Simulation summary

| Formula | Symmetry | System | Method | Remark | Result |
|---|---|---|---|---|---|
| initially clean Pd(111) after adsorption of 5.1 Br atoms per nm² | - | removal of one surface atom as Pd(g), 0.79 nm² cell | rev-vdW-DF2//r2SCAN+rVV10 | not checked against measurements; an upper bound; its electronic state is in doubt; r2SCAN+rVV10's magnetism here may be an artefact | removal energy (at the easiest site found, with any ligands taken from the surface) 4.65 eV |
| amorphous In-Ga oxide (In:Ga = 2:1) | - | 108 O atoms, defect-free, quenched sample 6 | LAK on r2SCAN geometries | such values missed their lab check; a learned potential made the glass | mean size of the quadrupole coupling C_Q of ¹⁷O (over all) 3.53 MHz; mean size of the quadrupole coupling C_Q of ¹⁷O (over the 58 bonded to 3 metals) 4.50 MHz; mean size of the quadrupole coupling C_Q of ¹⁷O (over the 50 bonded to 4 metals) 2.41 MHz |
| pseudomorphic Si$_{0.5}$Ge$_{0.5}$ layer on the Si(001) substrate | - | Ge atom (bonded to 1 Si at 2.40 Å and 2 Ge at 2.44 to 2.58 Å; 2.1 Å from the defect's centre; 6.3 Å into the Si0.5Ge0.5 from the interface) at a Si vacancy (charge 0; 4.9 Å into the Si0.5Ge0.5 from the interface) in a stack | HSE | one small model of the interface | intrinsic-atomic-orbital (IAO) charge of Ge (ground state) -0.05 e |
| oxygen vacancy near the a-HfO$_{2}$/a-SiO$_{2}$ interface (model 2) | - | 0.6 Å into the amorphous SiO2 from interface 1, total charge 0, reaction: the O vacancy + H2 → 2 H on its cations | r²SCAN | one path at one site in one model; the bonds that change differ from those named; not checked against measurements | forward barrier 2.21 eV; reverse barrier 2.60 eV; reaction energy (final less initial state) -0.39 eV |
| wurtzite GaN | - | substitutional In on the Ga site complexed with substitutional Si on the Ga site, charge +1 | r²SCAN | such values missed their lab check | initial-state N 1s binding-energy shift from the perfect crystal (one atom 1.1 Å from the defect's centre) 0.64 eV; initial-state N 1s binding-energy shift from the perfect crystal (mean over 2 atoms 2.4 Å from the defect's centre) 0.80 eV; initial-state N 1s binding-energy shift from the perfect crystal (mean over 2 atoms 2.7 Å from the defect's centre) 0.23 eV; initial-state N 1s binding-energy shift from the perfect crystal (one atom 3.2 Å from the defect's centre) 0.73 eV; initial-state N 1s binding-energy shift from the perfect crystal (one atom 3.5 Å from the defect's centre) 0.23 eV |
| bare GaAs(110) | - | surface Ga atom (bonded to 3 As, and to F of the adsorbate; 0.3 Å below the adsorbate-free surface's top heavy atom) beside the adsorbed product of the step WF6 → WF5* + F*, coverage 0.74 per nm² | PBEsol ΔSCF on r2SCAN+rVV10 geometries | its lab check passed, but had no case like this; its calibration, in a metal, may not carry over; the product may have lower forms; less sure, as electrons probably drifted into a level that the hole pulls down | core-level Ga 2p3/2 binding energy (from the vacuum level of the adsorbate-free surface, calibrated to one measured line) 1121.64 eV |
| N$_{2}$O* dissociation to N$_{2}$* and O* on Ru(0001) with 1.9 preadsorbed methylcyclopentadienyl groups per nm² | - | 1.59 nm² cell | optB88-vdW//rev-vdW-DF2 | the same calculation in rev-vdW-DF2 missed its lab check on clean surfaces' barriers; the clean surface's value is doubtful; the clean surface's cell may differ in width | energy of the transition state less that on the clean surface, both relative to the gas -0.11 eV |
| diffusion of the pair of substitutional Al and a vacancy on Ta sites along the (10-11) twin boundary in WC-type TaN | - | - | RPBE | not checked against measurements | migration barrier (along [1-210]) 2.54 eV; migration barrier (along [10-1-2]) 3.66 eV |
| monoclinic HfO$_{2}$ | - | substitutional Nb on the Hf site complexed with substitutional Y on the Hf site, charge +1, spin 1/2, about C1 symmetry, nucleus: Hf with 7 O at 2.03 to 2.29 Å, 2.14 Å from the atom with the most spin | HSE | the isotropic part lacks core polarization | isotropic ¹⁷⁷Hf hyperfine coupling a -17.9 MHz; axial ¹⁷⁷Hf hyperfine coupling b (A∥ = a + 2b) -0.80 MHz |
| β-Si$_{3}$N$_{4}$ | - | substitutional Hf on the Si site complexed with substitutional O on the N site, in its lowest form at each charge | HSE | not checked against measurements | change in formation energy at a hydrostatic volume change of -1.5% (charge +1, Fermi level at the valence band top) 248 meV; change in formation energy at a hydrostatic volume change of +1.5% (charge +1, Fermi level at the valence band top) -245 meV; change in formation energy at -2% biaxial strain in the (001) plane (charge +1, Fermi level at the valence band top) 424 meV; change in formation energy at +2% biaxial strain in the (001) plane (charge +1, Fermi level at the valence band top) -499 meV; change in formation energy at -1% strain under uniaxial stress along [100] in the most favourable orientation (charge +1, Fermi level at the valence band top) 0 meV; change in formation energy at +1% strain under uniaxial stress along [100] in the most favourable orientation (charge +1, Fermi level at the valence band top) -153 meV |
| non-crystalline In-Ga oxide of metal composition In:Ga = 1:5 | - | H atom (of a hydroxyl; nearest O at 0.982 and 1.76 Å; its O has Ga at 1.86 Å (which has 5 O), In at 2.26 Å (6 O)) at interstitial H (charge +1; as a hydroxyl; nearest metals Ga at 2.3 Å, Ga at 2.5 Å, Ga at 2.7 Å, In at 2.9 Å and In at 3.1 Å) | r²SCAN | such values missed their lab check, which had only other elements; a learned potential made the glass | quadrupole coupling C_Q of ²H 0.237 MHz; field-gradient asymmetry η 0.03 |
| Ta$_{2}$C | P$\bar{3}$m1, #164 | vacancy-assisted Nb migration, on Ta's site, paired with a vacancy of Ta | RPBE on r2SCAN geometries | the same calculation in r2SCAN missed its lab check | activation energy of diffusion at a fixed vacancy concentration 3.01 eV |
| amorphous phase of In-Ga-Zn-O with 3:2:1 cation stoichiometry | - | Ga atom (bonded to 5 O; 3.22 Å from the defect) at an O vacancy holding one H (charge -1; as H on metal; the missing O was bonded to 1 In, 1 Ga and 2 Zn; nearest metals Ga at 1.8 Å, Zn at 2.1 Å, In at 2.4 Å, Zn at 2.7 Å and Ga at 3.2 Å) | r²SCAN | not checked against measurements; a learned potential made the glass; it may ionize in a larger cell; metals trap two of the electrons, and in HSE06 such forms are almost never as stable as charge +1; without the cell's charged background, about 0.2 eV higher per unit of positive charge; with the core hole its sign may differ | initial-state Ga 1s binding-energy shift (relative to its element's mean in the defect-free film) 0.01 eV; initial-state Ga 1s binding-energy shift (relative to the same atom without the defect) 0.11 eV |
| amorphous In-Zn oxide (In:Zn = 1:5) | - | O atom (bonded to 1 In and 3 Zn; 3.62 Å from the defect) at an O vacancy with one H 2.7 Å away (charge -1; as H on metal; the missing O was bonded to 4 Zn; the metals nearest to the vacant site are Zn at 1.6 Å, Zn at 1.7 Å, Zn at 1.7 Å, Zn at 2.8 Å and Zn at 3.1 Å) | LAK on r2SCAN geometries | such values missed their lab check; a learned potential made the glass; metals trap two of the electrons, and in HSE06 such forms are almost never as stable as charge +1 | quadrupole coupling C_Q of ¹⁷O -2.41 MHz |
| diamond-cubic Ge | - | substitutional Au impurity, at the measured lattice, charge 0, spin 1/2, about Cs symmetry | DD-PBE0 on HSE06 geometries | sensitive to the k-mesh | net spin on all the Au atoms 0.13 electrons; net spin on all the Ge atoms 0.87 electrons |
| amorphous CaMgSi2O6 | - | reaction Si-O + HF → Si-F + H-O of one molecule with one Si-O bond, mean over 2 typical bonds | r2SCAN on r2SCAN+rVV10 geometries | barely checked against measurements; a learned potential made the glass; probably about 0.2 eV too low, to judge by coupled cluster on molecules; the search is unsure in glasses with a metal; many such bonds gave no path; the molecule may have easier ways to react; includes the molecule's move from another atom, where it may react more easily | activation barrier (from the molecule's lowest state beside the bond) 1.53 eV |